Ta3C2Si (P63/mmc) by DFT (PBE) → N(E) within ~0.4 eV of EF 0.439 states/eV per atom
monoclinic Pt3Ir5Mo7W (Pm), +1% uniaxial strain along [001] by r2SCAN+rVV10 → N(E) within ~0.4 eV of EF 0.563 states/eV per atom, total energy per atom referenced to zero strain 2.041 meV atom⁻¹, uniaxial normal stress (compression negative) 4.459 GPa
tetragonal VSi5C6 (P-4m2) by PW91 → N(E) within ~0.4 eV of EF 0.203 states/eV per atom
Cd3MnO4 (Pm-3m) by DFT (PBE) → N(E) within ~0.4 eV of EF 0.065 states/eV per atom, max. atomic spin moment ms 4.358 μ_B
monoclinic Sn2WZrSe4S4 (C2/m) by DFT (PBE) (remark: doubtful: the average over energy may be far from the value at the Fermi level itself, and can even change the other way) → N(E) within ~0.4 eV of EF 0.432 states/eV per atom
Sn2WCrS8 (Pmm2) by DFT-LDA (remark: doubtful: the cells may differ in a second way, such as a distortion that only some of them made, so their differences needn't come from the stated change) → N(E) within ~0.4 eV of EF 0.371 states/eV per atom
Zr4SSe5Te2 (Pm) by DFT (PBE) → N(E) within ~0.4 eV of EF 0.450 states/eV per atom
hexagonal Th5Sb3 (P63/mcm), at 4 GPa by r2SCAN+D3(BJ)-ATM → N(E) within ~0.4 eV of EF 0.996 states/eV per atom
trigonal Zr4SSe6Te (P3m1), +1% biaxial strain in the (0001) plane by PBE+D3(BJ) → N(E) within ~0.4 eV of EF 0.166 states/eV per atom, total energy per atom referenced to zero strain 1.773 meV atom⁻¹, mean in-plane stress (negative in compression) 1.128 GPa
hexagonal CrMo3N4 (P-6m2), P3m1 order with 6% unlike pairs by DFT (PBE) → N(E) within ~0.4 eV of EF 0.569 states/eV per atom
Au3InBi4 (P-3m1) by LAK → N(E) within ~0.4 eV of EF 0.394 states/eV per atom
TaV5C4Si2 (P-3m1) by LAK → N(E) within ~0.4 eV of EF 0.602 states/eV per atom
Ni2AuIn3 (Cccm), at 7.5 GPa by DFT (r2SCAN) → N(E) within ~0.4 eV of EF 0.398 states/eV per atom
trigonal Mo2NbTaC2 (P3m1), P3m1 order with 40% unlike pairs by AM05 → N(E) within ~0.4 eV of EF 0.363 states/eV per atom
orthorhombic Sn2Nb (Fddd), -0.5% uniaxial strain along [010] by DFT (PBE) → N(E) within ~0.4 eV of EF 0.504 states/eV per atom
W3VS8 (Imm2), +1% uniaxial strain along [100], other dimensions held by DFT-LDA → N(E) within ~0.4 eV of EF 0.231 states/eV per atom, total energy per atom referenced to zero strain 1.319 meV atom⁻¹, uniaxial normal stress (compression negative) 2.506 GPa
monoclinic Si8C7Ge (Pm), +1.5% uniaxial strain along [010], other dimensions held by DFT (PBEsol) → N(E) within ~0.4 eV of EF 0.077 states/eV per atom, total energy per atom referenced to zero strain 2.925 meV atom⁻¹, uniaxial normal stress (compression negative) 5.466 GPa
TaNbP2 (Fmm2) by DFT (PBE) → N(E) within ~0.4 eV of EF 0.246 states/eV per atom, configurational energy (Pmm2 ordering taken as zero) 0.369 meV atom⁻¹
monoclinic Ni5Co3Si8 (Pm), -2% uniaxial strain along [001] by DFT (PBE) → N(E) within ~0.4 eV of EF 0.322 states/eV per atom, total energy per atom referenced to zero strain 1.488 meV atom⁻¹, uniaxial normal stress (compression negative) -1.941 GPa
trigonal Al2Ta3Ti3C4 (P3m1), +0.5% biaxial strain in the (10-10) plane by DFT (PBE) → N(E) within ~0.4 eV of EF 0.321 states/eV per atom, total energy per atom referenced to zero strain 0.629 meV atom⁻¹, mean in-plane stress (negative in compression) 1.994 GPa
cubic SnAuNi2 (Fm-3m) by DFT (PBEsol) → N(E) within ~0.4 eV of EF 0.583 states/eV per atom
hexagonal Ta5N6 (P63/mcm) by rev-vdW-DF2 (remark: doubtful) → N(E) within ~0.4 eV of EF 0.280 states/eV per atom
orthorhombic MoW2NbSe8 (Pmm2), -1.5% uniaxial strain along [001] by PBE+D3(BJ) (remark: doubtful) → N(E) within ~0.4 eV of EF 0.269 states/eV per atom
Fe2GaSi (P-6m2) by DFT (PBEsol) → N(E) within ~0.4 eV of EF 0.541 states/eV per atom, spin polarisation near the Fermi level -41.79 %, max. atomic spin moment ms 1.534 μ_B
orthorhombic ReMoS2Te2 (Imm2), +2.4% biaxial strain in the (001) plane, other dimensions held by DFT (r2SCAN) → N(E) within ~0.4 eV of EF 0.433 states/eV per atom, total energy per atom referenced to zero strain 10.65 meV atom⁻¹, mean in-plane stress (negative in compression) 3.113 GPa
monoclinic ordered Sn1.25Si0.75C (Pm), on the lattice of Ge5Si3C4 by revTPSS → N(E) within ~0.4 eV of EF 0.114 states/eV per atom
monoclinic Ta3CrV2C6 (C2/m), +2.4% biaxial strain in the (100) plane by DFT (PBE) → N(E) within ~0.4 eV of EF 0.460 states/eV per atom, spin polarisation near the Fermi level 9.78 %, max. atomic spin moment ms 1.756 μ_B
monoclinic MoVGe4 (P21/m), -3% uniaxial strain along [100] by optB86b-vdW → N(E) within ~0.4 eV of EF 0.444 states/eV per atom
ReMoS4 (Pmma), at 2 GPa by PBE+rVV10L → N(E) within ~0.4 eV of EF 0.404 states/eV per atom
monoclinic Si2CGe (Cm) by DFT (r2SCAN) → N(E) within ~0.4 eV of EF 0.106 states/eV per atom
TaW2MoSe8 (Pmm2) by rev-vdW-DF2 → N(E) within ~0.4 eV of EF 0.347 states/eV per atom
trigonal ordered Si1.5Ge0.5C (P3m1), at 1.5 GPa by LAK → N(E) within ~0.4 eV of EF 0.196 states/eV per atom